Computed values

According to r²SCAN, In diffusion in fcc Ir (bulk) (remark: this method missed its lab check) has an In_Ir–V_Ir pair migration barrier of 2.62 eV.